First-principles data

Cu1 Y1 (#221), (1 1 0) surface, 14.8 Å thin film by PBE → ⟨dNN⟩ 2.894 angstrom, distance between the top and bottom atomic planes of the slab 12.39 angstrom, shortest interatomic distance 2.843 angstrom
Hg (#194), (11-20) surface, 21.1 Å thin film by PBEsol → ⟨dNN⟩ 3.128 angstrom, shortest interatomic distance 3.082 angstrom
AlSb (R-3m), sheet, 1 layer by r2SCAN+D3(BJ) → ⟨dNN⟩ 2.780 angstrom, vertical distance between the top and bottom atoms 5.873 angstrom, unit-cell parameter a 3.444 angstrom
Sn1 Te2 Zn1 (#160), freestanding sheet, 1 layer thick by rev-vdW-DF2 → ⟨dNN⟩ 2.730 angstrom, vertical distance between the top and bottom atoms 5.128 angstrom, unit-cell parameter a 4.297 angstrom